Computed values

Q: What does HSE12s give for Ca2ZnSn [P4/mmm]?
A: The calculated bandgap energy is 0.00 eV.